Calculated properties

Si44N62H26 supercell representing amorphous SiN:H with 20 at% H, reaction Si-H + CH3OH → Si-OCH3 + H2 of one molecule with one Si-H bond, at one 1.47 Å bond picked as typical, with the attacked Si bonded to H at 1.47, N at 1.70, N at 1.73 and N at 1.78 Å, and the leaving H to 1 Si | r2SCAN+rVV10 (remark: this method missed its lab check on reaction energies; the glass is a bond-switching model) | G(products) − G(reactants) at 25 °C with the by-product in the gas phase and each gas at 1 bar: -0.60 eV | G(products) − G(reactants) at 400 °C with the by-product in the gas phase and each gas at 1 bar: -0.35 eV | G(products) − G(reactants) at 900 °C with the by-product in the gas phase and each gas at 1 bar: -0.06 eV